First-principles data

| compound | symmetry | case | method | remark | result | measured |
|---|---|---|---|---|---|---|
| Ga7P2As3Sb2 | Cm | - | HSE06 | - | calculated smallest direct gap 0.940 eV | - |
| RbNaMnH6 | F-43m | - | HSE06 | - | net moment 0.3 μB/atom | - |
| Ru₂Ni₄CoSi₄ | P3m1, no. 156 | - | PET-OMat-S (machine-learned potential) | without LO-TO splitting | top optical phonon 393 cm-1 | - |
| VLaSrO₄ | Cmmm, no. 65 | - | HSE06 | doubtful: it includes the strain energy of another functional's geometry | energy of formation -3.1 eV/atom | - |
| Cd2LaInSi | I4mm | - | PET-MAD-S 1.6 (machine-learned potential) | without LO-TO splitting | top optical phonon 301 cm-1 | - |
| AlB₄N₂P₃ | R3m, no. 160 | - | r2SCAN+rVV10 | - | volume 11 Å³/atom | - |
| W | Pm3̄n, no. 223 | uniaxially strained by -0.5% along [110] | GFN1-xTB (tight binding) | - | energy relative to the unstrained cell 0.142 meV/atom; uniaxial stress, positive in tension -0.525 GPa | - |
| Cd₂Sn₂SeTe₃ | R3̄m, no. 166 | - | HSE06 | doubtful: it includes the strain energy of another functional's geometry | energy of formation -0.4 eV/atom | - |
| Te₃As₄ | R3̄m, no. 166 | +2.4% biaxial strain parallel to (0001) | SCAN+rVV10 | - | volume 25 Å³/atom | - |
| Cu3Au-type Pt₃Ti | - | uniaxially strained by -3% along [110] | WC | - | reflectance at 589 nm 61.08 %; refractive index at 589 nm 5.404; extinction coefficient at 589 nm 3.812; refractive index at 193 nm 1.365; extinction coefficient at 193 nm 1.849 | - |
| ScVNO | P4/mmm | - | HSE06 | - | net moment 0.0 μB/atom | - |
| Sn₂Gd₂Er₃P | Amm2, no. 38 | - | PBE+U | - | energy of formation -0.8 eV/atom | - |
| wurtzstannite HgCu₂GeS₄ | - | - | MACE-MPA-0+D3(BJ) (machine-learned potential) | - | energy of formation -0.4 eV/atom | - |
| AlIn₃N₂As₂ | P3m1, no. 156 | - | HSE06 | - | energy of formation 0.0 eV/atom | - |
| Y₃Ba₇S₂ | Cmmm, no. 65 | - | r2SCAN | doubtful: it includes the strain energy of another functional's geometry | energy of formation -0.5 eV/atom | - |
| ordered Sn₀.₆Si₀.₁Ge₀.₃ | Imm2, no. 44 | under an applied pressure of 0.5 GPa | r2SCAN | - | volume 29 Å³/atom | - |
| Rh₈V | I4/mmm, no. 139 | - | PET-OMAD-S (machine-learned potential) | - | lowest optical phonon at the zone centre (negative if imaginary) 140.0 cm⁻¹ | - |
| NiAs-type NbS | - | - | PBEsol | - | lattice constant a 3.253 Å; lattice constant c 6.596 Å; density 6.867 g/cm³; mean distance to the nearest neighbour 2.499 Å | a = 3.33, c = 6.39 Å (NiAs type) |
| AlCu₃Ir₄ | I4/mmm, no. 139 | - | r2SCAN | - | density of states within about 0.2 eV of the Fermi level 1.277 states/eV per atom; shear modulus (Hill average) 90.61 GPa; Young's modulus (Hill average) 243.2 GPa; elastic constant C11 421.7 GPa; elastic constant C12 120.5 GPa; elastic constant C13 230.4 GPa | - |
| CuFe₂Nb₃ | P4/mmm, no. 123 | - | PBEsol | - | density of states within about 0.2 eV of the Fermi level 0.964 states/eV per atom; spin polarisation near the Fermi level 33.61 %; largest spin moment on one atom 1.148 μB | - |
| BaAu2AlGa | Pmm2 | +2.4% shear strain between [010] and [001] | MACE-MPA-0 (machine-learned potential) | - | energy relative to the unstrained cell 1.178 meV/atom; shear stress 0.669 GPa | - |
| rock-salt MgTe | - | uniaxially strained by +1% along [001] | M11 | - | onset of strong absorption (10 per μm) 8.087 eV; reflectance at 589 nm 12.87 %; refractive index at 589 nm 2.119; extinction coefficient at 589 nm 0.000; refractive index at 193 nm 2.547; extinction coefficient at 193 nm 0.000 | - |
| TiZrHfS₆ | Cm, no. 8 | - | r2SCAN+D3(BJ) | - | volume 21 Å³/atom | - |
| MgCo2Pd9 | I4/mmm | - | WC | - | net moment 0.5 μB/atom | - |